Computed values

Mg2Pd (Fd-3m), r2SCAN structure by r²SCAN+SOC + Boltzmann transport with a constant mean free path (remark: the same calculation in r2SCAN missed its lab check) => ordinary low-field Hall coefficient R_H at 295 K (negative for electrons) -0.341 ×10⁻¹⁰ m³/C